tetragonal Co4Rh (space group I4/m, tetragonal), biaxial ε∥ = +1%, (001) plane by SevenNet-l3i5 (machine-learned potential) -> strain energy 0.842 meV atom⁻¹, direction-averaged in-plane stress σip (positive for tension) 1.101 GPa
tetragonal Ge2Si (space group I4_1/amd, tetragonal), biaxial ε∥ = +1%, (110) plane by MS2 -> strain energy 2.117 meV atom⁻¹, direction-averaged in-plane stress σip (positive for tension) 1.518 GPa
rhombohedral InAl3As2Sb2 (space group R3m, rhombohedral), biaxial ε∥ = +1.5%, (0001) plane by r²SCAN+SOC -> strain energy 4.890 meV atom⁻¹, direction-averaged in-plane stress σip (positive for tension) 1.856 GPa
orthorhombic InAl2NAs2 (space group Imm2, orthorhombic), biaxial ε∥ = -1.5%, (100) plane by r2SCAN -> strain energy 5.346 meV atom⁻¹, direction-averaged in-plane stress σip (positive for tension) -2.927 GPa
rhombohedral CsZn2BO3Cl2 (space group R32, rhombohedral), biaxial ε∥ = -1%, (0001) plane by SevenNet-0 (machine-learned potential) -> strain energy 1.238 meV atom⁻¹, direction-averaged in-plane stress σip (positive for tension) -0.823 GPa
TeO3 (space group R-3c), +1.2% biaxial strain in the (0001) plane by PBEsol -> strain energy 1.100 meV atom⁻¹, direction-averaged in-plane stress σip (positive for tension) 1.458 GPa
epsilon-dititanium nitride (space group P4_2/mnm, tetragonal), under biaxial strain of -3% in the (110) plane, other dimensions fixed by GFN1-xTB (tight binding) -> strain energy 29.75 meV atom⁻¹, direction-averaged in-plane stress σip (positive for tension) -14.23 GPa
rhombohedral Sb2Se2Te (space group R-3m, rhombohedral), uniaxial ε_[11-20] = -3%, ε⊥ = 0 by rVV10 -> strain energy 7.114 meV atom⁻¹, σ_uniaxial (tensile > 0) -2.613 GPa